Calculated properties

formula  space group  case  theory  remark  result
CsCl2  C2/m  (010) surface, 11.8 Å film  HLE16  -  ionization energy 6.77 eV
SmTl  Pm-3m  -  PET-OMat-S (machine-learned potential)  -  energy of formation -0.39 eV/atom
trigonal RbLiRuF₆(112̄0) slab  No. 149  10.6 Å film  r²SCAN+rVV10  doubtful: it includes the strain energy of another functional's geometry  surface energy 0.83 J/m2
monoclinic La₇YO₁₂  No. 6  -  HSE06  -  mean distance from Y to its 7 nearest neighbours 2.465 Å; mean distance from La to its 7 nearest neighbours 2.548 Å
Hf3ZrCo4Ni4In4  P-43m  -  SevenNet-l3i5 (machine-learned potential)  -  transverse speed of sound in a polycrystal 1.777 km/s; elastic Debye temperature 239.6 K
tetragonal GdSnO  No. 129  O-site Cl (Cl_O), 1 in 8  PBEsol  -  lattice constant a 4.005 Å; lattice constant c 7.826 Å; mean distance from the doped site to its 4 nearest neighbours 2.549 Å; change in volume per atom 3.292 %
monoclinic PtPd₃Se₈  No. 12  -  r²SCAN  -  calculated band gap 0.00 eV
monoclinic Mg₂GeSi₂O₈(001) slab  No. 12  7.6 Å film  r²SCAN  -  electron affinity 4.14 eV